{"formula": "ordered LiZnAs0.25P0.75", "sg": "P-43m", "xc": "SCAN", "formation energy referenced to the F-43m phases of LiZnP and LiZnAs [meV/atom]": 3.509}
{"formula": "ordered LiZnAs0.5P0.5", "sg": "P-4m2", "xc": "HSE", "remark": "doubtful: it includes the strain energy of another functional's geometry", "formation energy referenced to the F-43m phases of LiZnP and LiZnAs [meV/atom]": 4.451}
{"formula": "ordered LiZnAs0.75P0.25", "sg": "P-43m", "xc": "PBE+D3(BJ)", "remark": "doubtful: it includes the strain energy of another functional's geometry", "formation energy referenced to the F-43m phases of LiZnP and LiZnAs [meV/atom]": 3.244}